Calculated properties

formula, case, theory, remark, reaction barrier measured from the adsorbed initial state [eV]
α-cristobalite SiO2(101) at a single-silanol coverage of 4.9 groups/nm², "etch step (*O)2SnF2 + HF(g) + H2O(g) → (*O)SnF3···*OH + H2O(g) (HF adding across the Sn-O back bond, with H2O as the proton's relay; once the site has reacted with 1 HF; Sn in place of the reacting Si atom; the site also has a dative bond to *OH), cell area 1.63 nm²", HSE06-D3(BJ)//r²SCAN+rVV10, r2SCAN+rVV10 missed its lab check on barriers; a barrierless path may exist; a higher saddle may lie on the way; the saddle covers only a later part of the step, 0.51